Simulation summary

Calculations on H on O's site in amorphous Sc2O3 (mean over sites) with r2SCAN (remark: the same calculation in HSE06 failed its lab check; a learned potential made the glass) yield an E(+/0) - E_VBM of 3.94 eV, an E(0/-) - E_VBM of 4.01 eV and an E(+/-) - E_VBM of 3.98 eV.

With HSE06, we obtain for Sr on Zr's site in amorphous ZrO2 (mean over sites) (remark: this method failed its lab check; a learned potential made the glass) an E(0/-) - E_VBM of 2.09 eV, an E_CBM - E(0/-) of 3.12 eV, an E(0/2-) - E_VBM of 1.69 eV and an E_CBM - E(0/2-) of 3.51 eV.

With r2SCAN, we obtain for H on O's site in amorphous La2O3 (mean over sites) (remark: the same calculation in HSE06 failed its lab check; a learned potential made the glass) an E(+/0) - E_VBM of 3.43 eV, an E(0/-) - E_VBM of 3.30 eV and an E(+/-) - E_VBM of 3.37 eV.

With r2SCAN, we obtain for Re_Ga in a-InGaZnO₄ (average over sites) (remark: the same calculation in HSE06 failed its lab check; a learned potential made the glass; only 2 of 6 sites gave a value) an E(0/-) - E_VBM of 2.24 eV and an E(+/-) - E_VBM of 2.15 eV.

Calculations on Ga_Si in a-SiN₁.₃₃₃ (average over sites) with HSE06 (remark: this method failed its lab check in oxides; a learned potential made the glass; the carrier often lies away from the defect) yield an E(0/-) - E_VBM of 0.71 eV, an E_CBM - E(0/-) of 3.50 eV, an E(-/2-) - E_VBM of 3.29 eV, an E_CBM - E(-/2-) of 0.92 eV, an E(2-/3-) - E_VBM of 3.68 eV and an E_CBM - E(2-/3-) of 0.53 eV.

Calculations on interstitial Ag in amorphous Si4O5N2 (mean over sites) with HSE06 (remark: this method failed its lab check in oxides; a learned potential made the glass; HSE06 spreads holes too much in silica; often metastable; the carrier often lies away from the defect) yield an E(2+/+) - E_VBM of -0.47 eV and an E_CBM - E(2+/+) of 5.93 eV.

Calculations on interstitial F in amorphous Hf2Si2O5N2 (mean over sites) with r2SCAN (remark: the same calculation in HSE06 failed its lab check in oxides; a learned potential made the glass) yield an E(0/-) - E_VBM of 0.30 eV.

Calculations on Si_Ta in a-Ta₂O₅ (average over sites) with r2SCAN (remark: the same calculation in HSE06 failed its lab check; a learned potential made the glass) yield an E(0/-) - E_VBM of 0.52 eV, an E(-/2-) - E_VBM of 3.81 eV, an E(2-/3-) - E_VBM of 4.00 eV and an E(-/3-) - E_VBM of 3.91 eV.